crystal & space group & case & theory & V/N [Å³ per atom] \\
\hline
Al6PSb5 & P3m1 & - & PBEsol & 27.6 \\
Hg$_{4}$Ag$_{2}$B$_{2}$Se$_{3}$S$_{5}$ & P1 & - & HSE06 & 22.0 \\
MgK$_{2}$SiTe$_{4}$ & I$\bar{4}$ & - & PET-MAD-S 1.6 (machine-learned potential) & 36.9 \\
Zr$_{4}$SeS$_{3}$ & I4mm & - & GFN1-xTB (tight binding) & 20.5 \\
Sn3SiGe4 & Amm2 & +1% biaxial strain in the (100) plane & PBEsol & 27.1 \\
GaLaSe$_{2}$ & P2$_{1}$ & +2% biaxial strain parallel to (001) & r2SCAN & 26.0 \\
Al$_{2}$TlIn$_{2}$Sb$_{5}$ & Imm2 & - & PBEsol & 32.7 \\
Al$_{2}$Ga$_{2}$InAs$_{5}$ & I$\bar{4}$m2 & uniaxially strained by -1.5% along [110] & r2SCAN & 23.8 \\
MgPt2In & P4/mmm & - & PET-MAD-S 1.6 (machine-learned potential) & 16.5 \\
GaIn$_{2}$AlS$_{2}$Se$_{4}$ & P1 & - & AM05 & 26.5 \\
SrB$_{2}$SiS$_{6}$ & P1 & - & vdW-DF3-opt1 & 18.1 \\
AuPt$_{2}$Hf & I4/mmm & +1% biaxial strain parallel to (001) & HSE06 & 16.8 \\